[HSE06 ΔSCF on r2SCAN+rVV10 geometries] SiO2(101) (α-cristobalite, single SiOH: 4.9 nm⁻²), surface O atom (bonded to Si, and to Hf of the adsorbate; 0.4 Å below the adsorbate-free surface's top heavy atom) beside the adsorbed product of the step O-Hf(NEtMe)3* + O3 → O-Hf(NEtMe)2(NMeCHMe-OOOH)* (earlier: Hf(NEtMe)4 binds at O-H and loses NEtMe as HNEtMe), 0.61 nm⁻² coverage (remark: its lab check passed, but had no case like this; the product may have lower forms): O 1s binding energy (referenced to the vacuum level of the adsorbate-free surface, calibrated to one measured line) = 536.34 eV, XPS chemical shift of O 1s from the substrate component = -1.61 eV
[HSE06 ΔSCF on r2SCAN+rVV10 geometries] OH-terminated m-HfO2(-111) (terminal OH: 2.3 nm⁻², bridging OH: 2.3 nm⁻²), O atom (in C4H10O3P; bonded to H and P; donating an H bond to O) of reacted BuPO3H2 (split into C4H10O3P (on Hf) and H (on O)), 0.76 nm⁻² coverage (remark: its lab check passed, but had no case like this; other products may be lower): O 1s binding energy (referenced to the vacuum level of the adsorbate-free surface, calibrated to one measured line) = 537.81 eV, XPS chemical shift of O 1s from the substrate component = 2.62 eV
[PBEsol ΔSCF on r2SCAN+rVV10 geometries] amorphous InGaZnO4 surface at a coverage of 6.9 OH per nm², O atom (in ClMoO2; bonded to Mo; accepting an H bond from O; one of 2 alike) of reacted MoO2Cl2 (split into ClMoO2 (on O) and Cl (on Ga)), 0.86 nm⁻² coverage (remark: its lab check passed, but had no case like this; one small patch, and a learned potential made the glass; the surface is metastable, as it has a lower form; other products may be lower): O 1s binding energy (referenced to the vacuum level of the adsorbate-free surface, calibrated to one measured line) = 536.03 eV, XPS chemical shift of O 1s from the substrate component = 1.39 eV
[r2SCAN ΔSCF on r2SCAN+rVV10 geometries] hydroxylated bixbyite In2O3(111) surface with 3.4 bridging OH groups per nm², surface O atom (bonded to 3 In; 0.8 Å below the surface's top heavy atom; one of 9 alike): O 1s core-electron binding energy (CEBE) relative to vacuum after calibration to a single measured line = 533.67 eV, XPS chemical shift of O 1s from the substrate component = -0.20 eV, initial-state term of ΔEB(O 1s) relative to the substrate line = -0.15 eV, final-state (screening) contribution to the O 1s binding energy shift from the substrate line = -0.05 eV
[PBEsol ΔSCF on r2SCAN+rVV10 geometries] bare α-Al2O3(0001), surface O atom (bonded to 3 Al, and to Zr of the adsorbate; 0.1 Å below the adsorbate-free surface's top heavy atom; one of 3 alike) beside reacted ZrCp(NMe2)3 (split into C6H18N3Zr (on Al and O) and C5H5 (on Al)), coverage 0.73 per nm² (remark: its lab check passed, but had no case like this; other products may be lower): O 1s binding energy (referenced to the vacuum level of the adsorbate-free surface, calibrated to one measured line) = 536.01 eV, XPS chemical shift of O 1s from the substrate component = 0.55 eV
[PBEsol ΔSCF on r2SCAN+rVV10 geometries] pristine Ru(0001), O atom (bonded to 3 Ru of the surface; one of 3 alike) of reacted O3 (split into 3 × O (on Ru)), 0.99 nm⁻² coverage (remark: other products may be lower): O 1s core-level binding energy (CLBE, Fermi-level reference, aligned to one measured peak) = 530.49 eV
[PBEsol ΔSCF on r2SCAN+rVV10 geometries] bare RuAl(110) surface, O atom (bonded to C, and to Al and Ru of the surface) of intact adsorbed EtCOOH, 1.00 nm⁻² coverage (remark: its lab check passed, but had no case like this): O 1s core-level binding energy (CLBE, Fermi-level reference, aligned to one measured peak) = 531.55 eV
[RPBE ΔSCF on r2SCAN+rVV10 geometries] bare Rh(111), O atom (bonded to 2 O, and to Rh of the surface) of intact adsorbed O3, coverage 1.01 per nm² (remark: at best metastable, as a reacted form is lower): O 1s core-level binding energy (CLBE, Fermi-level reference, aligned to one measured peak) = 532.99 eV
[PBEsol ΔSCF on r2SCAN+rVV10 geometries] gaseous methanesulfonic acid (MeSO3H), O atom (bonded to H and S), free molecule: O 1s core-electron binding energy (CEBE) relative to vacuum after calibration to a single measured line = 540.25 eV, O 1s binding energy shift relative to O bonded to 2 H in gas-phase H2O = 0.35 eV
[r2SCAN ΔSCF on r2SCAN+rVV10 geometries] pristine Ir(111), O atom (in C4MoO4; bonded to C; O-C 1.14 Å; one of 2 alike) of reacted Mo(CO)6 (split into C4MoO4 (on Ir) and 2 × CO (on Ir)), 0.98 nm⁻² coverage (remark: its lab check passed, but had no case like this; other products may be lower): O 1s core-level binding energy (CLBE, Fermi-level reference, aligned to one measured peak) = 531.97 eV